Simulation summary

Si(100)-(2×1), with one H on each dimer atom, Si2Cl6 adsorbed, 1.18 nm² cell
functional: r²SCAN+rVV10
minimum interatomic distance between Si of the adsorbed molecule and H of the substrate surface: 2.76 angstrom